When the point defect H_{i} in tetragonal Mg4VO5 (space group I4/m, tetragonal) is calculated with r²SCAN+U, the binding energy of one added H atom is -2.48 eV, the volume that one added H atom takes up is 3.9 Å³ and the change of the cell's net moment with one H atom added is 1 μB.
When orthorhombic CdP8N14 (space group Cmce, orthorhombic) is calculated with r²SCAN+rVV10, the calculated band gap is 3.67 eV.
When orthorhombic CsNbB2O6 (space group Pmn2_1, orthorhombic) is calculated with HSE06, the calculated band gap is 4.82 eV.
When tetragonal NiAl2O (space group I-4m2, tetragonal) is calculated with r2SCAN, the magnetic moment is 0.00 μB/atom.
We ran HSE06 on monoclinic Hf2TaO5N (space group P2_1/c, monoclinic) and found that its static dielectric constant is 19.0.
When Ba2PdPt (space group P21/m) is calculated with r2SCAN, the bulk modulus is 40 GPa.
When cubic NiSiP(1 1 1) (space group F-43m, cubic) is calculated with RPBE, the adsorption energy of CO by RPBE is -0.13 eV.
We ran r2SCAN on cubic MgZnO2 (space group Fd-3m, cubic) and found that its formation energy is -2.27 eV/atom.
When V5Pd25Te8 (space group I4/m) is calculated with PBEsol, the largest atomic moment is 0.71 μB, the magnetisation is 0.00 T, the size of the spin polarisation at Fermi level is 0.00 % and the lead of parallel spins over the best other order is -8 meV per magnetic atom.
When tetragonal ThTeS (space group P4/nmm, tetragonal) is calculated with r2SCAN, the energy of the cheapest swap of two unlike atoms is 7.90 eV.
When the (011) surface of Ca4As2O (space group Pnma) is calculated with r²SCAN+rVV10, the surface energy is 0.84 J/m2.
We ran r2SCAN on Ba3Ni17Ga10 (space group P-3m1) (remark: the magnetic order is undecided) and found that its largest atomic moment is 0.07 μB, its magnetisation is 0.00 T, its size of the spin polarisation at Fermi level is 0.00 % and its lead of parallel spins over the best other order is 1 meV per magnetic atom.
We ran r²SCAN+rVV10 on trigonal La3AsP2 (space group P-3m1, trigonal) and found that its formation energy is -1.82 eV/atom.
When monoclinic CoSb2(1 0 0) (space group P2_1/c, monoclinic) is calculated with r2SCAN, the surface energy is 0.66 J/m2.
We ran r2SCAN on orthorhombic Na5NdO4 (space group Immm, orthorhombic) and found that its shear modulus is 36 GPa and its Young's modulus is 89 GPa.
When tetragonal ZnGaIO6(1 1 0) (space group P4_2nm, tetragonal) (atoms: as cut) is calculated with r²SCAN+rVV10, the semilocal ionisation energy is 8.74 eV and the semilocal electron affinity is 7.36 eV.
We ran r2SCAN on orthorhombic Ba4NiO5 (space group Immm, orthorhombic) and found that its bulk modulus is 88 GPa.
We ran PBEsol on tetragonal Zr2GeIrTe2 (space group P-4m2, tetragonal) and found that its magnetic moment is 0.00 μB/atom.
When monoclinic Ti22Ta2O49 (space group Pm, monoclinic) is calculated with r²SCAN+U (remark: the crystal is unstable), the energy to give off O2 is 2.12 eV per molecule.
When monoclinic Hf29TiO32N18 (space group Cm, monoclinic) is calculated with r2SCAN, the formation energy is -3.02 eV/atom.
We ran r2SCAN on orthorhombic Sr2Zn3O5 (space group Immm, orthorhombic) and found that its bulk modulus is 124 GPa.
We ran r²SCAN+U on monoclinic PbV2O7 (space group P2_1, monoclinic) and found that its bulk modulus is 30 GPa.
When cubic Ce6MgN8 (space group Fm-3m, cubic) is calculated with r2SCAN, the volume is 15.8 Å³/atom.
We ran r²SCAN+rVV10 on rhombohedral Y6Zr3N8F2(0001) (space group R-3m, rhombohedral) and found that its surface energy is 0.27 J/m2.